compound  space group  method  absorption of a small sphere in water (400 to 700 nm) [μm²/μm³]  absorption of a small sphere in water (700 to 1350 nm) [μm²/μm³]
La2Mg4RhPd  Amm2  DFT-r2SCAN  20  5.8
PaOTe  P4/nmm  r2SCAN+rVV10  11  5.8
Al5Fe  Pmma  DFT-r2SCAN  6.8  2.9
GaAuCu2  P4/mmm  DFT-r2SCAN  22  2.9
GaAuSr2P  P21/m  r2SCAN+rVV10  15  8.3
GaPd2MgLa  I-4m2  DFT-r2SCAN  25  4.1
SnPdLa  Pnma  DFT-r2SCAN  17  7.2
Zn8Au5Cu  I-4  DFT-r2SCAN  11  2.1